Simulation summary

1. ScAlN2(110) surface [P4/mmm, no. 123], 6.4 Å film: r2SCAN+D3(BJ)-ATM γ_surf 1.37 J m-2
2. titanium(II) selenide (TiSe) [Pnma, no. 62], (100) facet, 9.6 Å film: PET-OMAD-S (machine-learned potential) γ_surf 1.46 J m-2
3. TaNbAsP(010) surface [Imm2, no. 44], 5.1 Å film: SevenNet-l3i5 (machine-learned potential) γ_surf 2.15 J m-2
4. hcp ruthenium metal(11-20) surface, 6.8 Å film: SevenNet-l3i5 (machine-learned potential) γ_surf 3.29 J m-2
5. hexagonal La2O3 [P-3m1], (0001) surface, 6.2 Å film: r2SCAN+rVV10 (remark: doubtful: it includes the strain energy of another functional's geometry) γ_surf 0.97 J m-2
6. LuZr(010) surface [Cm, no. 8], 4.9 Å film: PET-OMat-S (machine-learned potential) γ_surf 1.22 J m-2
7. SrCo2As2(101) surface [I4/mmm, no. 139], 7.4 Å film: DFT (PBE) γ_surf 0.89 J m-2
8. L10 FeNi(110) surface [P4/mmm, no. 123], 3.5 Å film: DFT (PBEsol) γ_surf 2.70 J m-2
9. CrB-type calcium monosilicide(100) surface, 13.5 Å film: rVV10 (remark: doubtful: it includes the strain energy of another functional's geometry) γ_surf 1.13 J m-2
10. TaWMo(100) surface [Fmm2, no. 42], 6.4 Å film: DFT (PBEsol) γ_surf 3.87 J m-2
11. w-boron nitride(10-10) surface, 11.0 Å film: DFT (PBEsol) γ_surf 2.30 J m-2
12. LiBi(110) surface [P4/mmm, no. 123], 18.8 Å film: AM05 (remark: doubtful) γ_surf 0.46 J m-2
13. ScZn3(0001) surface [P6_3/mmc, no. 194], 8.8 Å film: AM05 (remark: doubtful: it includes the strain energy of another functional's geometry) γ_surf 1.54 J m-2
14. CsCl-type ScAg(110) surface, 12.2 Å film: DFT (PBE) γ_surf 1.10 J m-2
15. wurtzite indium(III) arsenide(11-20) surface [P6_3mc, no. 186], 8.6 Å film: DFT (PBEsol) γ_surf 0.47 J m-2 [experiment: InAs (F-43m): surface energy = 0.43 J/m² (single crystal, (110) face, indentation)]
16. Ni2In3 [P-3m1], (0001) surface, 10.5 Å film: MACE-MPA-0 (machine-learned potential) γ_surf 0.90 J m-2
17. rock salt titanium mononitride(001) surface [Fm-3m, no. 225], 10.5 Å film: DFT (PBEsol) γ_surf 1.50 J m-2
18. CoNiGeSi(010) surface [Pmc2_1, no. 26], 17.7 Å film: DFT (PBE) γ_surf 1.91 J m-2
19. IrCoSi2(001) surface [P2_1, no. 4], 9.2 Å film: PET-OMAD-S (machine-learned potential) γ_surf 1.66 J m-2
20. D019 Ti3Sn [P63/mmc], (0001) surface, 7.1 Å film: AM05 (remark: doubtful: it includes the strain energy of another functional's geometry) γ_surf 1.91 J m-2
21. CrMo3C2N2(11-20) surface [P-6m2, no. 187], 4.2 Å film: DFT-LDA (remark: doubtful: it includes the strain energy of another functional's geometry) γ_surf 3.37 J m-2
22. BaRu2P2(101) surface [I4/mmm, no. 139], 3.8 Å film: DFT (PBEsol) γ_surf 1.58 J m-2
23. Fe3Sn(110) surface [Fm-3m, no. 225], 8.4 Å film: DFT (PBEsol) γ_surf 1.72 J m-2
24. GaAlP2(11-20) surface [P3m1, no. 156], 7.8 Å film: revPBE+D3 (remark: doubtful: it includes the strain energy of another functional's geometry) γ_surf 0.95 J m-2